reaction ZrCpCl* → Zr(Cp)* + Cl* on Al-terminated D023-ZrAl3(110) / rev-vdW-DF2 (remark: this method puts whole depositions too far uphill) / reaction energy (each species adsorbed separately) -0.09 eV
the reaction CCH2CHCCCHCHC* → CCH2CHCC* + CHCHC* on Ir(100) / rev-vdW-DF2 (remark: not checked against measurements) / reaction energy (each species adsorbed separately) 0.36 eV
surface reaction RhO(hfac)(ads) → RhO(ads) + hfac(ads) on Rh(100), hfac: hexafluoroacetylacetonate / optB88-vdW//rev-vdW-DF2 (remark: this method puts whole depositions too far uphill) / reaction energy (each species adsorbed separately) 0.22 eV
Nb2O5 in the amorphous state, reaction Nb-O + HCl → Nb-Cl + H-O of one molecule with one Nb-O bond, at one 1.9 Å bond picked as typical, with the attacked Nb bonded to 6 O, and the leaving O to 3 Nb at angles of 106° and 131° to the bond / rev-vdW-DF2 on r2SCAN+rVV10 geometries (remark: the same calculation in r2SCAN+rVV10 missed its lab check on reaction energies; a learned potential made the glass; other bonds change too; the search is unsure in glasses with a metal; the molecule falls apart with no barrier; the attacked bond doesn't fully break; includes a lasting rearrangement of the glass) / reaction energy (from the free gas and the empty glass, negative if favourable) 0.28 eV
reaction Hf(CpH)(NH2)CpCl* → Hf(CpH)(NH2)(Cp)* + Cl* on Hf/N-terminated HfN(100) / optB88-vdW//rev-vdW-DF2 (remark: this method puts whole depositions too far uphill) / reaction energy (each species adsorbed separately) 0.03 eV
surface step AlI3* + CuCl* → AlClI3* + Cu* on the Al/Cu-terminated (101) surface of θ-CuAl2 / r2SCAN+rVV10//rev-vdW-DF2 (remark: this method puts whole depositions too far uphill) / reaction energy (each species adsorbed separately) 0.73 eV
MgF2(110), ligand transfer F* + SiBr4 → Br* + SiFBr3, which hands Br to a top Mg atom (originally bonded to 5 F), 1.58 nm² cell / RPBE//r2SCAN+rVV10 (remark: not checked against measurements; the ligand ends on another atom) / reaction energy (from the most strongly bound state found to the separated products) 0.00 eV
surface reaction SiHCl3* → SiHCl2* + Cl* on silicon-terminated CoSi2(111) precovered with 0.7 iPr-dad/nm², 1.49 nm² cell, iPr-dad: 1,4-diisopropyl-1,4-diazabutadiene / RPBE//rev-vdW-DF2 (remark: not checked against measurements) / reaction energy (each species adsorbed separately) -0.55 eV
CH3CH(CH2)NCHCH(ads) → CH3C(CH2)NCHCH(ads) + H(ads) on NiSi(010) (Ni/Si termination, b < a < c) / RPBE//rev-vdW-DF2 (remark: not checked against measurements) / reaction energy (each species adsorbed separately) 0.25 eV
bare Cu2O(111), etch step HCl(g) → Cl (on 1 Cu) + H (on 1 O), with the surface's Cu-Cu formed, and Cu-Cu parted (HCl splitting its H-Cl bond, starting over Cu and O), 1.24 nm² cell / RPBE//r2SCAN+rVV10 (remark: not checked against measurements; the surface is metastable, as it has a lower form) / reaction energy (from the separated reactants to the product) -1.11 eV
bare Co(0001), reaction ZnEt* → Zn* + Et* (further dissociation; following ZnEt2 → ZnEt* + Et*; the grafted Zn is bonded to three Co of the surface), 0.84 nm² cell / RPBE//r2SCAN+rVV10 (remark: not checked against measurements) / reaction energy 0.76 eV / reaction energy (to the product, at the best site found) 0.69 eV
α-cristobalite SiO2(101) with 4.9 NH2 per nm², etch step (*O)SiF3 + HF(g) + HF(g) → *OH + HF(g) + SiF4(g) (HF breaking the last Si-O back bond, with a second HF as the proton's relay; once the site has reacted with 2 HF), 1.63 nm² cell / RPBE//r2SCAN+rVV10 (remark: not checked against measurements; the surface is metastable, as it has a lower form) / reaction energy (from the separated reactants to the separated products) -0.31 eV / reaction energy (from the separated reactants to the separated products, at the best site found) -0.45 eV / reaction energy (from the separated reactants to the adsorbed products, before desorption) -0.54 eV
the reaction AlH(CH3)2Cl* + Cu* → AlH(CH3)Cl* + Cu(CH3)* on Al/Cu-terminated η2-CuAl(001) (axes b < c < a) / rev-vdW-DF2 (remark: this method puts whole depositions too far uphill) / reaction energy (each species adsorbed separately) -0.48 eV
chlorinated monoclinic HfO2(-111), with 9.2 Cl per nm², ligand transfer Cl* + Zn(CH3)2 → CH3* + ZnCl(CH3), which hands CH3 to a top Hf atom (originally bonded to 4 O and 3 Cl), 1.31 nm² cell / HSE06-D3(BJ)//r2SCAN+rVV10 (remark: not checked against measurements; a far lower form of the product probably exists; includes the strain of a crowded layer; the product has a lower form) / reaction energy (from the separated reactants to the separated products) 1.44 eV / desorption energy of the gaseous product 1.05 eV
hydroxylated α-Al2O3(0001), with 15.3 bridging OH per nm², reaction O-H* + O-Y(OH)2* → (O)2Y(OH)* + H2O (condensation; following O-H* + YCp3 → O-Y(C5H5)2* + CpH and then O-Y(C5H5)2* + H2O → O-Y(C5H5)(OH)* + CpH and then O-Y(C5H5)(OH)* + H2O → O-Y(OH)2* + CpH; the grafted Y is bonded to one O and two OH of the surface), 1.37 nm² cell / rev-vdW-DF2//r2SCAN+rVV10 (remark: not checked against measurements) / reaction energy (to the separated products) 1.49 eV / reaction energy (to the separated products, at the best site found) 1.17 eV / reaction energy (to the adsorbed products, before desorption) 0.60 eV / desorption energy of the gaseous product 0.89 eV
dissociation of adsorbed SiH2Br2 to adsorbed SiH2Br and Br on Sc/Si-terminated ScSi(010) (unit cell with c < a < b) / optB88-vdW//rev-vdW-DF2 (remark: not checked against measurements; an adsorbate has partly split; a bond is so stretched that an adsorbate may be little more than its pieces) / reaction energy (each species adsorbed separately) -0.70 eV
the reaction Ni(dmap)* → Ni* + dmap* on Al/Ni-terminated NiAl(110) precovered with 5.3 Al(CH3) per nm², 0.94 nm² cell, dmap: 1-dimethylamino-2-propoxide / optB88-vdW//rev-vdW-DF2 (remark: this method puts whole depositions too far uphill; an adsorbed state may be short-lived) / reaction energy (each species adsorbed separately) -0.52 eV
(CH3)3CN* → CH3C(CH2)(CH3)N* + H* on N-precovered, Si-terminated tetragonal MoSi2(112) (7.3 N/nm²), 1.24 nm² cell / optB88-vdW//rev-vdW-DF2 (remark: not checked against measurements; the surface itself rearranges; an adsorbed state may be short-lived; the layer rearranges into a higher form than its reference, and a lower one may exist; the layer has a lower arrangement that the search missed; may include a further rebuilding of the surface) / reaction energy (each species adsorbed separately) -0.78 eV
fluorinated bixbyite Y2O3(111), with 3.1 F per nm², ligand transfer F* + SiHCl(CH3)2 → Cl* + SiHF(CH3)2, which hands Cl to a top Y atom (originally bonded to 3 O and 3 F), 1.94 nm² cell / HSE06-D3(BJ)//r2SCAN+rVV10 (remark: not checked against measurements) / reaction energy (from the separated reactants to the separated products) -0.47 eV / reaction energy (from the separated reactants to the adsorbed products, before desorption) -1.32 eV / desorption energy of the gaseous product 0.85 eV
splitting of adsorbed C2 into 2 adsorbed carbon atoms on the aluminum-terminated (10-11) face of Ni2Al3 / RPBE//rev-vdW-DF2 (remark: not checked against measurements) / reaction energy (each species adsorbed separately) -1.27 eV
GaN(10-10), with one NH2 on each top Ga and one H on each top N, etch step *NH + HF(g) → F (held as an anion, near the surface but with no covalent bond to it) + *NH-H (HF splitting its H-F bond), 0.99 nm² cell / rev-vdW-DF2//r2SCAN+rVV10 (remark: not checked against measurements; other bonds change too) / reaction energy (from the separated reactants to the product) -1.12 eV
CH3CH2OH* → CH2CH2OH* + H* on Mo(110) precovered with 1.7 C6H6/nm², 1.75 nm² cell / optB88-vdW//rev-vdW-DF2 (remark: not checked against measurements) / reaction energy (each species adsorbed separately) -0.46 eV
amorphous Al3O3N, reaction Al-N + H2 → Al-H + H-N of one molecule with one Al-N bond, at one 1.93 Å bond picked for a low product, with the attacked Al bonded to 2 O and 2 N, and the leaving N to 4 Al at angles of 100°, 107° and 107° to the bond / rev-vdW-DF2 on r2SCAN+rVV10 geometries (remark: the same calculation in r2SCAN+rVV10 missed its lab check on reaction energies; a learned potential made the glass; other bonds change too; the search is unsure in glasses with a metal) / reaction energy (from the free gas and the empty glass, negative if favourable) 0.26 eV
adsorbed HI splitting into H* and I* on the Co/Si-terminated CoSi (100) facet precovered with 6.0 I per nm², 1.17 nm² cell / optB88-vdW//rev-vdW-DF2 (remark: not checked against measurements) / reaction energy (each species adsorbed separately) -0.02 eV
reaction ZrF4* + H* → ZrF3* + HF* on Si-terminated ZrSi2(021) (axes c < a < b) / r2SCAN+rVV10//rev-vdW-DF2 (remark: this method puts whole depositions too far uphill) / reaction energy (each species adsorbed separately) 1.54 eV
otherwise adsorbate-free Si(001)(2×1) whose topmost atomic layer is Ge, reaction SbH* → Sb* + H* (decomposition of an adsorbed fragment; the group's H moves to a surface Ge atom that is two bonds from its site) bridging the two atoms of one dimer (Ge and Ge), 2.36 nm² cell / HSE06-D3(BJ)//r2SCAN+rVV10 (remark: not checked against measurements; the path was followed in a higher electronic state) / reaction energy 0.01 eV
Ru(0001) surface step CH3CH2OH(a) → CH3CH2O(a) + H(a) (1.9 MeCp/nm² preadsorbed), 1.59 nm² cell / optB88-vdW//rev-vdW-DF2 (remark: not checked against measurements) / reaction energy (each species adsorbed separately) -0.74 eV
the reaction MoI* → Mo* + I* on Si-terminated Mo5Si3(110) / RPBE//rev-vdW-DF2 (remark: this method puts whole depositions too far uphill) / reaction energy (each species adsorbed separately) 0.54 eV
Si(100)-(2×1):I with one I per dimer atom, etch step (*Si)2(*SiI)SiI + F2(g) → (*Si)2SiIF + *SiIF (F2 breaking the Si-Si dimer bond), 1.18 nm² cell / r2SCAN+rVV10 (remark: not checked against measurements; includes the strain of a crowded layer) / reaction energy (from the separated reactants to the product, at the best site found) -7.01 eV
surface reaction ZnF(ads) + H(ads) → Zn(ads) + HF(ads) on Pt(111) / r2SCAN+rVV10//rev-vdW-DF2 (remark: this method puts whole depositions too far uphill) / reaction energy (each species adsorbed separately) 0.90 eV
AlH(CH3)2* → AlH(CH3)* + CH3* on Cl-precovered (7.8 nm⁻²) Al/Ir-terminated IrAl(110), 1.02 nm² cell / r2SCAN+rVV10//rev-vdW-DF2 (remark: this method puts whole depositions too far uphill; an adsorbed state may be short-lived; it may split as it lands; the layer rearranges into a higher form than its reference, and a lower one may exist) / reaction energy (each species adsorbed separately) -0.64 eV
reaction Ru(C6H6)* → Ru(cyclo[CCHCHCHCHCH])* + H* on Al/Ru-terminated RuAl(110) / rev-vdW-DF2 (remark: this method puts whole depositions too far uphill; an adsorbate's ring lies on the surface, and has nearly left its metal) / reaction energy (each species adsorbed separately) -0.34 eV